Calculated properties

DFT-PBEsol predicts that P solute substituting for Ta at the edge dislocation with Burgers vector 1/2⟨111⟩ in Ta (space group Im-3m, No. 229) (Burgers vector b = 1/2⟨111⟩, ξ = ⟨112⟩, glide on (110), linear defect density of 1 per 8.0 Å) has a nearest-neighbor distance of P at the dislocation core of 2.46 Å, a Löwdin Q(P), core site of -0.08 e, a distance from the dislocation core center to the most stable site of 1.2 Å and an excess Voronoi cell volume at its preferred segregation site in the solute-free core of -3.2 %. DFT-r2SCAN predicts that phosphorus on a titanium site at an I2-type (0001) stacking fault in Ti (space group P63/mmc, No. 194) has a d_min(P–X) at the site nearest the fault plane, X = any neighboring atom of 2.782 Å, a d_NN(P) far from the fault of 2.777 Å and a relaxation volume Ω_rel in the bulk-like region distant from the fault of -10.0 Å³. DFT-r2SCAN predicts that phosphorus on the nitrogen sublattice at a threading screw dislocation with b = [0001] in GaN (space group P63mc, No. 186) (screw dislocation, b = [0001], line parallel to b, lowest-energy core configuration found, 1 defect per 10.4 Å of dislocation length) has a shortest interatomic distance to P at the core in charge state +2 of 1.63 Å, a Löwdin charge on P at the dislocation core in charge state +2 of 1.06 e, a distance from the dislocation core center to the most stable site, q = +2 of 0.9 Å and an excess Voronoi volume of its most stable site in the clean dislocation core, for charge state +2 of -11.1 %. DFT-PBEsol predicts that P on Ir's site at the 1/2⟨110⟩ 60° dislocation in Ir (space group Fm-3m) (Burgers vector 1/2⟨110⟩, line along ⟨110⟩, glide plane (111), one defect per 8.1 Å of line) has a nearest-neighbor distance of P at the dislocation core of 2.27 Å, a Löwdin Q(P), core site of 0.06 e, a distance from the dislocation core center to the most stable site of 4.7 Å and an excess Voronoi cell volume at its preferred segregation site in the solute-free core of 8.2 %.